Calculated properties

* NHN adsorbate on Ru(0001): r2SCAN+rVV10//rev-vdW-DF2 (remark: the same calculation in rev-vdW-DF2 missed its lab check) formation energy w.r.t. NH₃(g) + H₂(g) 1.22 eV
* underdense amorphous InGaZnO₄ of density 5.24 g/cm³, O atom (bonded to 1 Ga and 2 Zn; 3.04 Å from the defect) at interstitial H (charge -1; as H on metal; nearest metals Zn at 1.6 Å, Zn at 1.7 Å, Ga at 3.0 Å, In at 3.1 Å and Zn at 3.1 Å): HSE06 on r2SCAN geometries (remark: such values missed their lab check; a learned potential made the glass; usually not the lowest form at this charge; includes a lasting rearrangement of the glass; the sign means little, as η is near 1) C_Q (e²qQ/h) of ¹⁷O 4.78 MHz
* Mo(110) with 8.0×10¹⁴ F/cm² on its terrace, etch step *MoF3 + *F → MoF4(g) (the Mo is an adatom, and takes F from the terrace), periodic surface cell, 1.12 nm² in area: r2SCAN+rVV10 molybdenum-fluorine distance in the transition-state geometry, for the bond that forms 2.46 Å, length of the shortest of 3 scissile Mo-F bonds in the transition-state geometry 2.11 Å, length of the longest of 3 scissile Mo-F bonds in the transition-state geometry 3.00 Å, lower bound on the barrier's imaginary frequency along the reaction coordinate at the transition state 187 1/cm
* the aqueous cleavage of the Si-N bond of Si(NH2)2F-NHSiH3 (a cluster model of silicon nitride) by F⁻, 1 further explicit water, etchant at 1 mol/L, associative path: ωB97M-V/SMD//B3LYP-D4 (remark: this method missed its lab check; with so few waters the separated reactants lie too high, so the etchant seems too reactive) electronic complexation energy (reactant complex minus separated reactants) -32.5 kJ mol⁻¹, electronic energy of transition state 1 (silicon–fluorine bond formation) referenced to the infinitely separated reactants -15.5 kJ mol⁻¹, electronic energy change on forming the intermediate adduct from the isolated reactants -80.0 kJ mol⁻¹, ΔE(TS2, Si–N cleavage + H transfer) vs. separated reactants 19.6 kJ mol⁻¹, relative electronic energy of the product complex (separated reactants set to zero) -96.6 kJ mol⁻¹
* a-InZnO (In:Zn = 1:3), O atom (bonded to 4 Zn; 2.56 Å from the defect) at interstitial H (charge -1; as H on metal; nearest metals Zn at 1.7 Å, Zn at 1.7 Å, Zn at 2.5 Å, Zn at 2.7 Å and Zn at 2.8 Å): HSE06 on r2SCAN geometries (remark: such values missed their lab check; a learned potential made the glass; usually not the lowest form at this charge) C_Q (e²qQ/h) of ¹⁷O 2.39 MHz
* HfO₂ on SiO₂/Si(001), mean line of the regular O atoms inside the amorphous SiO2 on the channel's lower face in a stack: PBEsol ΔSCF on HSE06 geometries (remark: one small model of the interface; includes this model's interface dipole) EB(O 1s) relative to the Si VBM, calibrated with one experimental line 532.47 eV
* tetragonal Al₃Nb (I4/mmm, #139), V_Al-V_Nb divacancy, D0_22 structure: RPBE (remark: the same calculation in r2SCAN missed its lab check on diffusion in compounds) effective defect formation energy in the stoichiometric compound at 300 °C 3.14 eV
* the aqueous cleavage of the Si-Si bond of Si(OH)3-SiH3 (a cluster model of silicon) by H3PO4, 3 further explicit waters, etchant at 1 mol/L, associative path: PBE0-D3(BJ)/SMD//B3LYP-D4 (remark: this method missed its lab check) Gibbs energy of activation at 25 °C taken as the largest increase from the reactants or any preceding minimum 94.5 kJ mol⁻¹, common logarithm of the transition-state theory (TST) rate per bond per second in 1 molar etchant at 25 °C -3.8
* reaction AlF₂(NH₂)(g) + e⁻ → AlF₂⁺(g) + NH₂⁻(g) + e⁻: PBE0-D3(BJ)//ωB97X-D3(BJ) (remark: not checked against measurements) Eth (thermochemical, 0 K) 12.66 eV
* bixbyite Y₂O₃(111) with 3.1 bridging OH nm⁻², after Cl substitution of 3.1 OH nm⁻², periodic surface cell, 1.94 nm² in area: r2SCAN+rVV10 ΔE_vac vs. the unmodified surface (referenced to the potential deep in the slab) 1.76 eV
* reaction SeHBr(g) + e⁻ → SeH⁺(g) + Br⁻(g) + e⁻: ωB97M-V//ωB97X-D3(BJ) (remark: not checked against measurements) Eth (thermochemical, 0 K) 8.54 eV
* the gas-phase dissociative electron attachment e⁻ + SiF(OMe)3 → Si(OMe)3⁻ + F: PBE0-D3(BJ)//ωB97X-D3(BJ) (remark: not checked against measurements) Eth (thermochemical, 0 K) 5.49 eV
* reaction IrCl(OH)(g) + e⁻ → IrCl⁺(g) + OH⁻(g) + e⁻: ωB97M-V//ωB97X-D3(BJ) (remark: not checked against measurements) Eth (thermochemical, 0 K) 11.09 eV
* In-Ga-Zn oxide (amorphous, 1:3:2 metal atomic ratio), Zn atom (bonded to 4 O at 1.94 to 2.04 Å), melt-quench model no. 2, without defects: r²SCAN (remark: such values missed their lab check; a learned potential made the glass) ⁶⁷Zn quadrupolar coupling constant C_Q 15.7 MHz, quadrupolar asymmetry 0.33
* step Sc(N(CH₃)₂)* → Sc* + N(CH₃)₂* on the Al/Sc-terminated Al₃Sc(111) surface: rev-vdW-DF2 Sc-N bond length in the transition state (breaking bond) 4.18 Å, imaginary frequency of the transition state (magnitude, rigid slab) 51 1/cm, q_Bader(ads) at the TS 0.23 e, E_ZPE(TS) − E_ZPE(IS) 0.00 eV
* H-free amorphous silicon oxycarbide with 9 at.% C (Si₄₂C₁₀O₆₄ model), reaction Si-C + H2O → Si-OH + H-C of one molecule with one Si-C bond, at one 2.05 Å bond picked for a low transition state, with the attacked Si bonded to 2 O and 2 C, and the leaving C to 4 Si at angles of 100°, 101° and 113° to the bond, with the molecule beside it, before it reacts: r2SCAN+rVV10 (remark: the glass is a bond-switching model) distance between the attacked Si and the leaving C 2.06 Å, distance of the molecule's oxygen atom from the attacked silicon atom 3.12 Å, separation of the migrating hydrogen from the molecule-derived oxygen 0.97 Å, C(leaving)–H(transferred) distance 4.30 Å
* bare GaN(101̄0) surface, reaction NH2N(CH3)2(g) → NH2* + N(CH3)2* (dissociative adsorption; NH2 goes to the N atom and N(CH3)2 to the Ga atom) at two top atoms that surface each other across a trough (bare Ga and bare N), slab model with a 1.32 nm² lateral cell: HSE06-D3(BJ)//r2SCAN+rVV10 (remark: not checked against measurements) energy of adsorption before reaction, with negative values for bound states -2.29 eV, product energy referenced to the separated reactants -1.61 eV
* α-Al2O3 (R-3c), B on Al's site: DD-RSH-CAM free-to-bound emission linewidth at 300 K (electron capture in charge state +1) 0.90 eV
* peracetic acid (PAA) oxidation of the Si–Si bond of the Si model cluster SiH(OH)₂–SiH₃ in aqueous solution, explicit solvation by 3 extra waters, 1 molar etchant, oxidation in more than one elementary step: LC-ωPBE-D3(BJ)/SMD//B3LYP-D4 (remark: this method missed its lab check; the change with temperature is unreliable) common logarithm of the transition-state theory (TST) rate per bond per second in 1 molar etchant at 80 °C -1.4
* a-InZnO (In:Zn = 1:1), In atom (bonded to 6 O; to 5 O without the defect; 2.55 Å from the defect) at interstitial H (charge -1; as a hydroxyl; nearest metals Zn at 2.2 Å, Zn at 2.4 Å, In at 2.6 Å, In at 2.6 Å and In at 2.7 Å): r²SCAN (remark: such values missed their lab check, which had only other elements; a learned potential made the glass; metals trap two of the electrons, and in HSE06 such forms are almost never as stable as charge +1; includes a lasting rearrangement of the glass; the sign means little, as η is near 1) QCC C_Q for In-115 125 MHz, quadrupolar asymmetry 0.90
* gaseous CoMe(CO)3, name: tricarbonyl(methyl)cobalt: r2SCAN-D4//ωB97X-D3(BJ) (remark: a ground state's spin is unsure) singlet-to-triplet electronic energy change 0.47 eV
* quartz (SiO₂) (P3₂21, #154), F_O-B_Si complex, charge -1, spin 1/2, about C1 symmetry, nucleus: F with 1 B at 1.48 Å, part of the defect, 2.1 Å from the atom with the most spin: r2SCAN on HSE06 geometries (remark: this charge is never the stable one) Voronoi spin population of the atom 0.106 electrons
* RhF₄ on Si-terminated RhSi(011) (MnP prototype, axes b < a < c): detailed balance with unit sticking on rev-vdW-DF2 (remark: this method missed its lab check on binding energies) base-10 logarithm of the desorption rate constant in s⁻¹ at 200 °C -43.8, base-10 logarithm of the desorption rate constant in s⁻¹ at 300 °C -33.1, base-10 logarithm of the desorption rate constant in s⁻¹ at 400 °C -25.6
* hexagonal Ge (P6₃/mmc, #194), (0001) ESF: r²SCAN dilatation normal to the fault plane -0.072 Å